PBE run on (11-20)-oriented WC-type NbN surface, 7.4 Å slab finished: density of states within about 0.2 eV of the Fermi level = 0.557 states/eV per atom
r²SCAN+D3(BJ) run on Nb2SeS3Br4 [Cm] finished: hole mass (harmonic mean over directions) = 1.883 m_e
optB88-vdW run on trigonal Ni-Cu-Al compound NiCuAl [P3m1] finished: density of states within about 0.4 eV of the Fermi level = 0.581 states/eV per atom
PET-OMAD-S (machine-learned potential) run on cubic Sr-Li compound SrLi3 [Fm-3m] finished: shear modulus (Hill average) = 1.14 GPa, Young's modulus (Hill average) = 3.32 GPa, highest zone-centre vibration of the computed cell = 250.8 cm⁻¹, Poisson's ratio (Hill average) = 0.456, longitudinal speed of sound in a polycrystal = 3.011 km/s, transverse speed of sound in a polycrystal = 0.859 km/s
r²SCAN0 run on WMoS4 [R3m], Sb substituting for S (site 4 of 4), 1 in 16 finished: calculated gap between filled and empty levels = 0.000 eV
LDA run on (11-20)-oriented trigonal Al2GaP2As surface [P3m1], 5.9 Å slab finished: electron affinity = 5.14 eV
PBEsol run on Pt-Al compound Pt2Al3, (10-10)-oriented film, around 11 angstroms thick, outermost aluminum swapped out for gallium finished: mean distance to the nearest neighbour = 2.480 Å, height between the outermost atoms = 9.631 Å, distance from a replaced site to the nearest atom of the rest of the film = 2.481 Å
PBE run on K2Au2GeSe4 [Fddd], (010) surface, 10.5 Å film finished: mean distance to the nearest neighbour = 2.621 Å, distance between the film's outermost nuclei = 9.818 Å, shortest distance between two atoms = 2.401 Å
B3LYP run on SrCaSi [Pnma] finished: calculated widest gap near the Fermi level = 1.399 eV, calculated gap between filled and empty levels = 1.399 eV
MACE-MPA-0 (machine-learned potential) run on SnGe3 [I-42d] finished: formation energy = 0.18 eV/atom
PBE run on SrLa2In [Fm-3m] finished: formation energy = -0.12 eV/atom
optB86b-vdW run on Mg3Cd, (0001) film, about 10 Å thick, with Pb for the outermost Cd finished: work function = 3.82 eV
PBEsol run on (001)-oriented α-ZnP2 surface [P4_32_12], 4.6 Å slab finished: ionization energy = 5.05 eV
HSE06@PBE run on orthorhombic yttrium niobium oxide (Y3NbO7) [Cmcm] finished: calculated band gap = 4.81 eV
PBEsol run on AuInSn2 [P4mm], Ag substituting for Au, 12.5% Ag finished: lattice constant a = 3.303 Å, lattice constant c = 8.544 Å, mean distance from the doped site to its 8 nearest neighbours = 3.025 Å, change in volume per atom = 0.061 %
r2SCAN run on (11-20)-oriented rhombohedral Cu-Zn compound Cu5Zn2 surface [R-3m], 6.6 Å slab (remark: doubtful: it includes the strain energy of another functional's geometry) finished: surface energy = 1.61 J/m2